Computed values

At the r2SCAN meta-GGA level, CeLu2Si2C [P4/mmm] shows an E_form of -0.58 eV per atom.